First-principles data

r2SCAN+rVV10 gives WF<sub>6</sub> on clean Au(111) (non-dissociative adsorption, θ = 0.86 nm⁻²) (remark: the real surface's reconstruction is left out) a shortest nonbonded distance from adsorbate F to surface Au of 2.96 Å and a largest change in W-F bond length on adsorption of 0.014 Å.